Calculations on atomic O adsorbed on α-quartz SiO2(0001) with 9.7 geminal silanols per nm² (coverage 0.70 per nm², reacted: O2H (with OH from the surface, on Si)) with ωB97M-V//r2SCAN+rVV10 (remark: the same calculation in r2SCAN+rVV10 missed its lab check; other products may be lower) yield an adsorption energy of the reacted state relative to the gas-phase molecule (negative if exothermic) of -1.45 eV.
With HSE06 on r2SCAN geometries, we obtain for an O atom (bonded to 4 In at 2.22 to 2.47 Å) in In₂O₃ in the amorphous phase (non-defective cell, melt-quench realization 4) (remark: such values missed their lab check; a learned potential made the glass) a ¹⁷O quadrupolar coupling constant C_Q of -2.94 MHz.